Task: estimate the DFT (PBE) result for Al1 Nb1 O8 Ta1 Y1 (space group No. 3) (+1% strain applied along the [010] axis).
Answer: volume per atom 12 A^3/atom

Q: What does GW (G0W0 from PBE) give for zinc-blende Sn$_{0.5}$Si$_{0.5}$?
A: The calculated E$_g$^dir is 1.258 eV.

Task: estimate the DFT (PBEsol) result for Ge1 Hf3 O8 (space group No. 12).
Answer: calculated band gap 2.4 eV

Task: estimate the PET-OMat-S (machine-learned potential) result for Co3 Ni3 Pd4 (space group No. 8) (-2.4% strain along [100], no Poisson relaxation).
Answer: strain energy 5.597 meV/atom and longitudinal stress in uniaxial tension (+) or compression (−) -5.936 GPa

Q: What does PBE+D3(BJ) give for Hf1 S8 W3 (space group No. 187)?
A: The formation energy per atom is -1.0 eV per atom.

Q: What does DFT (PBEsol) give for Hf3VO8 (space group Pmmm) (remark: doubtful)?
A: The D(E) averaged from about 0.4 eV below to about 0.4 eV above E$_F$ is 0.213 states/eV per atom and the spin polarisation in the vicinity of the Fermi level is 99.79 %.

Task: estimate the CHGNet 0.3.0 (machine-learned potential) result for As2 Ni1 V1 (space group No. 31) (remark: doubtful: it relaxed to a cell whose proportions differ from the given one's by over 8%).
Answer: volume per atom 15 A^3/atom

Task: estimate the DFT (PBE) result for ordered Hf$_{1.5}$Ti$_{0.5}$CN (space group No. 99).
Answer: D(E) averaged from about 0.2 eV below to about 0.2 eV above E$_F$ 0.246 states/eV per atom

Q: What does DFT (PBE) give for O7 Sc2 Sn2 (space group No. 227)?
A: The m$_h$* (harmonic average over directions) is 1.047 mₑ.

Q: What does PET-OMat-S (machine-learned potential) give for C1 Mo1 N1 Ti1 (space group No. 123)?
A: The lowest optical-branch frequency at the BZ center (negative for an imaginary mode) is 76.39 cm-1.

Q: What does DFT (PBE) give for Ag1 Sn1 (space group No. 156) (remark: doubtful)?
A: The D(E) averaged from about 0.2 eV below to about 0.2 eV above E$_F$ is 0.345 states/eV per atom.

Q: What does r2SCAN+rVV10+SOC give for CuAu-ordered In$_{0.5}$Ga$_{0.5}$P (space group No. 115)?
A: The volume per atom is 23 A^3/atom.

Task: estimate the PBE0@PBE result for Bi1 O6 Sr2 Ta1 (space group No. 87).
Answer: calculated E$_g$^dir 4.406 eV

Q: What does HSE06@PBE give for trigonal selenium (space group No. 154) (+2% strain applied along the [0001] axis)?
A: The calculated band gap is 0.8 eV.
Experiment gives unstrained Se (grey (trigonal), P3121) a band gap of 1.8 eV.

Q: What does DFT (r2SCAN) give for ScYAl2O6 (space group P4/mmm)?
A: The calculated band gap is 2.2 eV.

Q: What does DFT (PBE) give for Cu1 In1 (space group No. 221)?
A: The volume per atom is 18 A^3/atom.

Task: estimate the DFT (PBEsol) result for ZnTaO3 (space group Pm-3m).
Answer: formation energy per atom -1.9 eV per atom

Task: estimate the PET-OMat-S (machine-learned potential) result for Ge3 S1 Se1 Te1 (space group No. 156).
Answer: volume per atom 24 A^3/atom

Q: What does optB88-vdW give for As1 I1 Pb1 Sr1 (space group No. 160)?
A: The m$_h$* (harmonic average over directions) is 0.653 mₑ.

Task: estimate the optB88-vdW result for ordered BaZr$_{0.5}$Ti$_{0.5}$O$_3$ (space group No. 225) (-0.5% strain applied along the [001] axis) (remark: doubtful: it includes the strain energy of another functional's geometry).
Answer: strain energy 1.906 meV/atom

Q: What does mBJ give for InGaSe2 (space group I222)?
A: The m$_h$* (harmonic average over directions) is 0.505 mₑ.

Q: What does MACE-MPA-0 (machine-learned potential) give for H4 Sr1 Zn1 (space group No. 123)?
A: The formation energy per atom is 0.0 eV per atom.

Task: estimate the DFT (PBE) result for Cd3 S2 Se1 (space group No. 119) (remark: without LO-TO splitting).
Answer: top zone-centre optical mode 267 cm-1

Q: What does DFT (PBEsol) give for TaRuO4 (space group P21/c) (+3.6% uniaxial strain along [001])?
A: The cell parameter a is 4.876 Å, the unit-cell edge length b is 4.859 Å, the unit-cell edge length c is 5.143 Å, the calculated density is 9.433 g/cc, the mean nearest-neighbour distance is 2.013 Å and the shortest Ta nearest-neighbour distance is 2.016 Å.